1. Ta(NH)I2(ads) → TaI2(ads) + NH(ads) on ε-TaN(10-11) (N termination): rev-vdW-DF2 (remark: the saddle has no imaginary mode on a rigid slab) d(Ta–N) at the transition state for the bond being cleaved 3.21 Å, Bader charge on the adsorbate in the transition state (net) -0.60 e, change in forward activation energy on including zero-point energy -0.01 eV
2. reaction Ta((CH3)3CN)(N(CH3)2)* → Ta(N(CH3)2)* + (CH3)3CN* on Al-terminated Al3Ta(110): rev-vdW-DF2 d(Ta–N) at the transition state for the bond being cleaved 3.40 Å, absolute value of the transition-state imaginary frequency, frozen slab 55 cm^-1, Bader charge on the adsorbate in the transition state (net) -1.63 e, change in forward activation energy on including zero-point energy -0.05 eV